{"compound": "ordered MgTe₀.₂₅S₀.₇₅", "space_group": "No. 221", "method": "hybrid DFT (HSE06)", "E_f [eV/atom]": -1.31}